rev-vdW-DF2 gives the SiCl2N(CH3)2* → SiClN(CH3)2* + Cl* step on ruthenium/silicon-terminated CsCl-type RuSi(110) a Si-Cl distance in the transition state (breaking bond) of 3.85 Å, a magnitude of the transition state's imaginary frequency (rigid slab) of 19 cm-1, a net Bader charge on the adsorbate in the transition state of -0.15 e and a zero-point correction to the forward barrier of -0.04 eV. rev-vdW-DF2 predicts that the dissociation of adsorbed SiH2Cl into adsorbed SiH2 and Cl on Si/Ti-terminated C54 TiSi2(131) (a < b < c setting) has a Si-Cl distance in the transition state (breaking bond) of 2.74 Å, a magnitude of the transition state's imaginary frequency (rigid slab) of 109 cm-1, a net Bader charge on the adsorbate in the transition state of -0.81 e and a zero-point correction to the forward barrier of -0.01 eV. rev-vdW-DF2 predicts that the reaction SiHCl3* → SiHCl2* + Cl* on Mo(321) (remark: it probably has a faster way to split; the saddle is mainly another motion than the bond's breaking; further bonds break past the saddle) has a Si-Cl distance in the transition state (breaking bond) of 2.12 Å, a magnitude of the transition state's imaginary frequency (rigid slab) of 110 cm-1, a net Bader charge on the adsorbate in the transition state of -0.29 e and a zero-point correction to the forward barrier of 0.00 eV. rev-vdW-DF2 predicts that the reaction SiCl2* → SiCl* + Cl* on Si-terminated TaSi2(10-12) (remark: the saddle is mainly another motion than the bond's breaking) has a Si-Cl distance in the transition state (breaking bond) of 2.16 Å, a magnitude of the transition state's imaginary frequency (rigid slab) of 34 cm-1, a net Bader charge on the adsorbate in the transition state of -0.30 e and a zero-point correction to the forward barrier of 0.00 eV. rev-vdW-DF2 gives the reaction SiCl2OC(CH3)(CHC(CH3)(O))* → SiClOC(CH3)(CHC(CH3)(O))* + Cl* on Si-terminated IrSi(011) (axes b < a < c) a Si-Cl distance in the transition state (breaking bond) of 2.68 Å, a magnitude of the transition state's imaginary frequency (rigid slab) of 28 cm-1, a net Bader charge on the adsorbate in the transition state of -1.27 e and a zero-point correction to the forward barrier of -0.02 eV. rev-vdW-DF2 predicts that loss of one Cl atom from adsorbed SiClCH3 to the surface, forming SiCH3* and Cl*, on Si-terminated MoSi2(112) in the tetragonal phase has a Si-Cl distance in the transition state (breaking bond) of 2.30 Å, a magnitude of the transition state's imaginary frequency (rigid slab) of 62 cm-1, a net Bader charge on the adsorbate in the transition state of -0.18 e and a zero-point correction to the forward barrier of -0.01 eV. rev-vdW-DF2 gives the reaction SiCl3N(C(CH3)(NCH(CH3)2))(CH(CH3)2)* → SiCl2N(C(CH3)(NCH(CH3)2))(CH(CH3)2)* + Cl* on Co/Si-terminated CoSi(100) a Si-Cl distance in the transition state (breaking bond) of 2.19 Å, a magnitude of the transition state's imaginary frequency (rigid slab) of 116 cm-1, a net Bader charge on the adsorbate in the transition state of -0.21 e and a zero-point correction to the forward barrier of -0.02 eV. rev-vdW-DF2 gives the reaction SiCl2I* → SiClI* + Cl* on Si-terminated MnP-type RhSi(011) (axes b < a < c) (remark: the saddle has no imaginary mode on a rigid slab) a Si-Cl distance in the transition state (breaking bond) of 2.29 Å, a net Bader charge on the adsorbate in the transition state of -0.09 e and a zero-point correction to the forward barrier of -0.01 eV. rev-vdW-DF2 predicts that the reaction SiCl2N(CH3)2* → SiClN(CH3)2* + Cl* on Ni-terminated δ-Ni2Si(100) (axes b < a < c) has a Si-Cl distance in the transition state (breaking bond) of 3.23 Å, a magnitude of the transition state's imaginary frequency (rigid slab) of 42 cm-1, a net Bader charge on the adsorbate in the transition state of -0.19 e and a zero-point correction to the forward barrier of -0.01 eV. rev-vdW-DF2 gives the reaction cyclo[CH(SiCl3)CHCHCHCH]* → cyclo[CH(SiCl2)CHCHCHCH]* + Cl* on Si-terminated CoSi2(111) a Si-Cl distance in the transition state (breaking bond) of 2.32 Å, a magnitude of the transition state's imaginary frequency (rigid slab) of 107 cm-1, a net Bader charge on the adsorbate in the transition state of -0.18 e and a zero-point correction to the forward barrier of -0.03 eV. rev-vdW-DF2 predicts that loss of one Cl atom from adsorbed SiH2Cl2 to the surface, forming SiH2Cl* and Cl*, on Si-terminated Mo3Si(110) has a Si-Cl distance in the transition state (breaking bond) of 2.72 Å, a magnitude of the transition state's imaginary frequency (rigid slab) of 84 cm-1, a net Bader charge on the adsorbate in the transition state of -0.86 e and a zero-point correction to the forward barrier of -0.02 eV. rev-vdW-DF2 gives the decomposition of adsorbed SiCl3N(C(CH3)(NCH3))(CH3) to adsorbed SiCl2N(C(CH3)(NCH3))(CH3) and adsorbed Cl over the Ni/Si-terminated (111) surface of NiSi a Si-Cl distance in the transition state (breaking bond) of 2.15 Å, a magnitude of the transition state's imaginary frequency (rigid slab) of 99 cm-1, a net Bader charge on the adsorbate in the transition state of -0.52 e and a zero-point correction to the forward barrier of -0.02 eV.